Simulation summary

Crystal & Symmetry & System & Theory & 3rd-order/2nd-order force ratio in percent for thermal displacements with classical statistics & Percentage contribution of four-phonon processes to the scattering of heat-carrying phonons & Percentage contribution of tunneling to thermal conductivity \\
\hline
ZnMnTeO6 & P-31c & at 600 K & r2SCAN+U & 17 & 17 & 11 \\